Computed values

amorphous In-Ga-Zn-O (In:Ga:Zn = 3:2:1), H atom (neighbours Ga at 1.57 Å (which has 4 O), In at 2.27 Å (4 O); nearest O at 2.40 and 2.51 Å) at an O vacancy holding one H (charge -1; as H on metal; the missing O was bonded to 1 In, 2 Ga and 1 Zn; nearest metals Ga at 1.8 Å, Ga at 2.2 Å, In at 2.5 Å, Ga at 3.0 Å and Zn at 3.2 Å); LAK on r²SCAN geometries (remark: such values missed their lab check, which had only other elements; a learned potential made the glass; it may ionize in a larger cell; metals trap two of the electrons, and in HSE06 such forms are almost never as stable as charge +1; includes a lasting rearrangement of the glass); ²H NMR quadrupolar coupling parameter C_Q 0.071 MHz; asymmetry parameter η of the electric field gradient tensor 0.02
In2O3 with an amorphous structure, H atom (of a hydroxyl; nearest O at 0.988 and 1.83 Å; its O has In at 2.12 Å (which has 5 O), In at 2.19 Å (6 O)) at interstitial H (charge +1; as a hydroxyl; nearest metals In at 2.5 Å, In at 2.6 Å, In at 2.7 Å, In at 2.8 Å and In at 3.0 Å); HSE06 on r²SCAN geometries (remark: such values missed their lab check, which had only other elements; a learned potential made the glass); ²H NMR quadrupolar coupling parameter C_Q 0.225 MHz; asymmetry parameter η of the electric field gradient tensor 0.04
amorphous gallium-zinc oxide (2:1 Ga:Zn), H atom (neighbours Zn at 1.69 Å (which has 3 O), Ga at 1.75 Å (4 O); nearest O at 2.48 and 2.64 Å) at an O vacancy holding one H (charge -1; as H on metal; the missing O was bonded to 2 Ga and 2 Zn; nearest metals Ga at 1.8 Å, Zn at 2.1 Å, Zn at 2.1 Å, Ga at 2.4 Å and Ga at 3.3 Å); HSE06 on r²SCAN geometries (remark: such values missed their lab check, which had only other elements; a learned potential made the glass; metals trap two of the electrons; includes a lasting rearrangement of the glass); ²H NMR quadrupolar coupling parameter C_Q 0.073 MHz; asymmetry parameter η of the electric field gradient tensor 0.23
amorphous InGaZnO4 (cooled at 270 K/ps), H atom (neighbours Zn at 1.65 Å (which has 3 O), Ga at 1.80 Å (4 O); nearest O at 2.48 and 2.53 Å) at an O vacancy with one H 4.0 Å away (charge +1; as H on metal; the missing O was bonded to 1 In and 2 Zn; the metals nearest to the vacant site are Zn at 1.8 Å, In at 2.2 Å, Zn at 2.3 Å, In at 2.8 Å and Ga at 3.1 Å); LAK on r²SCAN geometries (remark: such values missed their lab check, which had only other elements; a learned potential made the glass; includes a lasting rearrangement of the glass); ²H NMR quadrupolar coupling parameter C_Q 0.072 MHz; asymmetry parameter η of the electric field gradient tensor 0.15
amorphous In-Zn oxide (In:Zn = 5:1), H atom (of a hydroxyl; nearest O at 0.983 and 1.95 Å; its O has In at 2.15 Å (which has 5 O), In at 2.23 Å (5 O), In at 2.44 Å (6 O)) at interstitial H (charge +1; as a hydroxyl; nearest metals In at 2.6 Å, In at 2.8 Å, In at 2.9 Å, In at 2.9 Å and In at 3.1 Å); DFT-r2SCAN (remark: such values missed their lab check, which had only other elements; a learned potential made the glass); ²H NMR quadrupolar coupling parameter C_Q 0.244 MHz; asymmetry parameter η of the electric field gradient tensor 0.04
amorphous In-Ga-Zn-O (In:Ga:Zn = 1:2:1), H atom (neighbours Zn at 1.54 Å (which has 3 O), Ga at 1.74 Å (4 O); nearest O at 2.28 and 2.45 Å) at an O vacancy with one H 3.9 Å away (charge -1; as H on metal; the missing O was bonded to 2 Ga and 1 Zn; the metals nearest to the vacant site are Ga at 1.3 Å, Ga at 2.1 Å, In at 2.1 Å, Ga at 3.3 Å and Ga at 3.4 Å); LAK on r²SCAN geometries (remark: such values missed their lab check, which had only other elements; a learned potential made the glass; metals trap two of the electrons, and in HSE06 such forms are almost never as stable as charge +1); ²H NMR quadrupolar coupling parameter C_Q 0.091 MHz; asymmetry parameter η of the electric field gradient tensor 0.33